Calculated properties

DD-PBE0 on HSE06 geometries run on rutile SnO2 in P42/mnm, Al on Sn's site next to Ga on Sn's site, charge -1, spin 1/2, about Cs symmetry, nucleus: Ga with 6 O at 1.95 to 2.23 Å, part of the defect, 2.23 Å from the atom with the most spin finished: quadrupole coupling eQVzz/h of ⁶⁹Ga = 15.0 MHz, net spin on the atom (in its Voronoi cell) = -0.006 electrons
r2SCAN on HSE06 geometries run on GaN, phosphorus–iron complex (P_N–Fe_Ga), charge +1, spin 2, about C3v symmetry, nucleus: Ga with 4 N at 1.94 to 1.96 Å, 3.24 Å from the atom with the most spin, mean of 6 alike (remark: may be spin-contaminated) finished: quadrupole coupling eQVzz/h of ⁶⁹Ga = -5.92 MHz, net spin on the atom (in its Voronoi cell) = 0.012 electrons
PBEsol on HSE06 geometries run on monoclinic Ga2O3, zinc–lithium complex (Zn_Ga–Li_Ga), charge 0, spin 1/2, on the Ga site with 4 O at a mean 1.84 Å and the Ga site with 4 O at a mean 1.84 Å, about C1 symmetry, nucleus: Ga with 6 O at 1.94 to 2.09 Å, 1.98 Å from the atom with the most spin finished: quadrupole coupling eQVzz/h of ⁶⁹Ga = 12.0 MHz, net spin on the atom (in its Voronoi cell) = -0.003 electrons
r2SCAN on HSE06 geometries run on ZnO, gallium–copper complex (Ga_Zn–Cu_Zn), charge +1, spin 1/2, about C1 symmetry, nucleus: Ga with 4 O at 1.84 to 1.87 Å, part of the defect, 3.37 Å from the atom with the most spin finished: quadrupole coupling eQVzz/h of ⁶⁹Ga = -7.39 MHz, net spin on the atom (in its Voronoi cell) = 0.000 electrons
HSE run on wurtzite AlN in P63mc, Ga on Al's site next to a vacancy of Al, charge -2, spin 1/2, about Cs symmetry, nucleus: Ga with 4 N at 1.91 to 1.95 Å, part of the defect, 1.92 Å from the atom with the most spin finished: quadrupole coupling eQVzz/h of ⁶⁹Ga = -15.8 MHz, field-gradient asymmetry η = 0.32, net spin on the atom (in its Voronoi cell) = -0.003 electrons, net s spin on the atom (in its PAW sphere) = -0.005 electrons, net p spin on the atom (in its PAW sphere) = -0.011 electrons, net d spin on the atom (in its PAW sphere) = 0.010 electrons
DD-PBE0 on HSE06 geometries run on monoclinic ZrO2, nitrogen–gallium complex (N_O–Ga_Zr), charge +3, spin 1/2, on the O site with 3 Zr at a mean 2.09 Å, about C1 symmetry, nucleus: Ga with 4 O at 1.86 to 1.97 Å and 1 N at 1.94 Å, part of the defect, 1.94 Å from the atom with the most spin finished: quadrupole coupling eQVzz/h of ⁶⁹Ga = 30.4 MHz, net spin on the atom (in its Voronoi cell) = 0.017 electrons
DD-PBE0 on HSE06 geometries run on theta-Al2O3 in C2/m, Ga on Al's site next to a vacancy of O, charge +1, spin 1/2, on the Al site with 4 O at a mean 1.77 Å and the O site with 3 Al at a mean 1.83 Å, about Cs symmetry, nucleus: Ga with 3 O at 1.83 to 1.87 Å, part of the defect and with the most spin (remark: this charge is never the stable one) finished: quadrupole coupling eQVzz/h of ⁶⁹Ga = 15.7 MHz, net spin on the atom (in its Voronoi cell) = 0.491 electrons
DD-PBE0 on HSE06 geometries run on ZnGaInO4 in #10, zinc–lithium complex (Zn_Ga–Li_Zn), Ga and Zn ordered in rows, charge +1, spin 3/2, about C1 symmetry, nucleus: Ga with 5 O at 1.87 to 2.14 Å, 1.91 Å from the atom with the most spin (remark: the sign means little, as η is near 1) finished: quadrupole coupling eQVzz/h of ⁶⁹Ga = -13.5 MHz